The (11-20) face of MnIr₃ (P-6m2) (8.0 Å film) was studied in MS1, where its net magnetic moment μ equals 0.7 μB/atom.
Within r2SCAN, the (10-10) face of Ti₂FeAl₃ (P6₃/mmc) (4.4 Å film) is found to have a net magnetic moment μ of 0.7 μB/atom.
V₂PdAu₅ (I4/mmm) was studied in HSE06, where its net magnetic moment μ equals 0.8 μB/atom.
Fe₃Pd₃PtNi₂ (Cm) was studied in OFR2, where its net magnetic moment μ equals 1.3 μB/atom.
Within HSE06, the (001) face of Ca₂FeN₂ (C2/m) (16.9 Å film) (remark: not the ground state) is found to have a net magnetic moment μ of 0.5 μB/atom.
Within HISS, the (11-20) surface of AuCoO2 (R-3m) (10.0 Å film) is found to have a net magnetic moment μ of 0.3 μB/atom.
A (110) film of Nb₃Au₂ (about 10 Å thick, with Ti for the outermost Nb) was studied in HSE06, where its net magnetic moment μ equals 0.5 μB/atom.
Within BEEF-vdW, MgMn₂Rh₃ (P4/mmm) is found to have a net magnetic moment μ of 1.3 μB/atom.